DFT results

cubic GaN | PBEsol | crystal density: 6.104 g/cm³ | mean nearest-neighbor separation: 1.948 Å | lattice parameter a: 4.500 Å | average of the 4 shortest interatomic distances from the N site: 1.948 Å [measured: density = 6.095 g/cm³ (zincblende), a = 4.52 Å (3C, 298 K)]
Mg3ZnO4 (Pm-3m), biaxial ε_∥ = -1%, (001) plane | PBEsol | crystal density: 4.495 g/cm³ | mean nearest-neighbor separation: 2.094 Å | shortest bond length from O to its first coordination sphere: 2.094 Å | longest center-to-vertex distance in the O coordination polyhedron: 2.131 Å | perpendicular strain ε_⊥ along the (001) normal: 0.772 %
ZrNbC2 (P4/nmm), 2 + 2 superlattice | PBEsol | crystal density: 7.309 g/cm³ | mean nearest-neighbor separation: 2.231 Å | lattice parameter a: 3.225 Å | c-axis lattice parameter: 9.092 Å | avg. distance from Zr to its 6 NNs: 2.297 Å | avg. distance from Nb to its 6 NNs: 2.259 Å
MgAgP (F-43m) | PBEsol | crystal density: 4.917 g/cm³ | mean nearest-neighbor separation: 2.615 Å | lattice parameter a: 6.040 Å | average of the 4 shortest interatomic distances from the P site: 2.615 Å